DFT results

formula & space group & method & result & experimental value \\
\hline
vanadyl arsenate (VAsO5) & P2_12_12_1 & r²SCAN+U & calculated least direct gap 2.52 eV & - \\
Al6Mg11O32Ti6 & R32 & HSE06 & calculated least direct gap 5.27 eV; density 3.59 g/cm³; energy above competing phases 25 meV/atom & - \\
Ag2NbRbS4 & I-42m & HSE06 & calculated least direct gap 1.54 eV; calculated band gap with spin-orbit coupling 1.53 eV; density 4.13 g/cm³; energy above competing phases 74 meV/atom & - \\
silicon ditelluride (SiTe2) & I-4 & HSE06 & calculated least direct gap 2.09 eV; calculated band gap with spin-orbit coupling 2.11 eV & - \\
BaSnSeS & P21/c & HSE06 & calculated least direct gap 2.07 eV; calculated band gap with spin-orbit coupling 2.05 eV & - \\
Mo4Na2O13 & P-1 & HSE06 & calculated least direct gap 3.80 eV & - \\
K2GaAlO4 & C2 & HSE06 & calculated least direct gap 4.95 eV & - \\
NaO4SnY & Pnma & HSE06 & calculated least direct gap 4.60 eV & - \\
ordered Ga0.5Al0.5Te & Cm & HSE06 & calculated least direct gap 2.10 eV; calculated band gap with spin-orbit coupling 1.95 eV & - \\
KMg12O10F5 & P4/mmm & HSE06 & calculated least direct gap 6.21 eV & - \\
AsS3 & P4_132 & HSE06 & calculated least direct gap 3.38 eV & - \\
NaAg2Y3F12 & P3 & HSE06 & calculated least direct gap 5.21 eV; calculated band gap with spin-orbit coupling 5.01 eV & - \\
InLiSe3SiTe & P1 & HSE06 & calculated least direct gap 3.09 eV; calculated band gap with spin-orbit coupling 2.83 eV & - \\
InMgO5P & P-1 & HSE06 & calculated least direct gap 5.18 eV; calculated band gap with spin-orbit coupling 5.18 eV & - \\
germanium disulfide (GeS2) & I4_1/acd & HSE06 & calculated least direct gap 3.53 eV; calculated band gap with spin-orbit coupling 3.53 eV; density 2.83 g/cm³; energy above competing phases 16 meV/atom & GeS2 (phase not stated): band gap 3.4 eV, density 2.942 g/cm³ \\
CaFe2O4-type BaLa2O4 & - & HSE06 & calculated least direct gap 4.66 eV; calculated band gap with spin-orbit coupling 4.53 eV; density 6.36 g/cm³; energy above competing phases 3 meV/atom & - \\